{"formula": "hexagonal Mo2 N4 Ti1 V1", "sg": "P-6m2, #187", "case": "superlattice with 1/1 periodicity", "xc": "PBEsol", "ρ_calc [g/cm3]": 7.653, "average nearest-neighbor distance [Å]": 2.109, "a-axis lattice constant [Å]": 2.818, "unit-cell parameter c [Å]": 10.94, "mean separation ⟨d⟩ between titanium and its 6 closest neighbors [Å]": 2.154, "mean separation ⟨d⟩ between vanadium and its 6 closest neighbors [Å]": 2.079}
{"formula": "Cr2 Se2 Te1", "case": "nanosheet", "xc": "rev-vdW-DF2", "net spin moment [Bohr magnetons per atom]": 1.20}
{"formula": "monoclinic S1 Sn2 Te1", "sg": "Pm, #6", "xc": "MACE-MPA-0 (machine-learned potential)", "enthalpy of formation [eV/atom]": -0.34}
{"formula": "ZrTiN2", "sg": "P4/nmm", "case": "4 + 4 superlattice", "xc": "PBE", "average DOS within approximately ±0.4 eV of the Fermi level [states/eV per atom]": 0.389}